Crystal; Space group; Case; Functional; Remark; Result; measured
B4Sb3As; #215; -; GGA-PBE; -; "highest phonon frequency at q = 0 for the cell used in the calculation 644.9 1/cm; excess enthalpy over a mechanical mixture of F-43m BAs and F-43m BSb 43.09 meV per atom"; -
(11-20) InGaNSb surface; #160; 9.7 Å thick layer; GGA-PBEsol; -; WF 4.30 eV; -
CsAg3S2; C2/m; (100) surface, 7.3 Å film; GGA-PBEsol; -; conduction band minimum below the vacuum level 3.18 eV; -
(001) Ir surface; -; 3.8 Å thick layer; optB86b-vdW; -; WF 5.93 eV; work function = 5.67 eV (fcc, single crystal, (001) face)
MgO; F-43m; (110) surface, 9.8 Å film; GGA-PBEsol; -; ionization energy 5.59 eV; MgO (Fm-3m): ionisation energy = 9.1 eV (UPS)
In4SbAsP2; #111; -; GGA-PBE; -; "highest phonon frequency at q = 0 for the cell used in the calculation 277.6 1/cm; excess enthalpy over a mechanical mixture of P-43m In4AsP3 and P-43m In4Sb3As 27.97 meV per atom"; -
ordered W0.5Mo0.5O3; #31; ultrathin sheet, 1-layer; HSE06@PBE; -; theoretical energy gap 2.75 eV; -
SnC; #186; neutral Sn self-interstitial, supercell of 36 atoms, under tin-rich conditions; GGA-PBE; -; defect formation energy 7.60 eV; -
Hf4C3N; R-3m; (11-20) surface, 4.9 Å film; LDA; -; DOS within ~0.2 eV of E_F 0.506 states/eV per atom; -
NbW3S4Se4; #160; ultrathin sheet, thickness of 2 layers; PBE+D3(BJ); -; cleavage energy 0.68 J/m²; -
AuAlSe2; Pmn21; sheet, 3 layers; PBEsol+D3(BJ); doubtful; ionization energy 5.14 eV; -
(11-20) AgCu surface; #166; 6.9 Å thick layer; PET-OMAD-S (machine-learned potential); -; E_surf 1.37 J/m²; -
(010) GaAlAsP surface; #8; 17.7 Å thick layer; GGA-PBEsol; -; E_surf 0.85 J/m²; -
NbAl; #65; Zn incorporated on the Al sublattice (site 2 of 2), 8.33% Zn-doped; WC; -; DOS within ~0.4 eV of E_F 0.541 states/eV per atom; -
HfZrS4; P-3m1; neutral S interstitial, 36-atom cell; HSEsol; -; "theoretical max. energy gap near E_F 1.038 eV; theoretical energy gap between occupied and unoccupied states 1.038 eV"; -
GaAl5P6; #156; neutral Al-on-P antisite (site 5 of 6), 36-atom simulation cell, with respect to the elemental phases; PBE+D3; doubtful: it includes the strain energy of another functional's geometry; defect formation energy 3.46 eV; -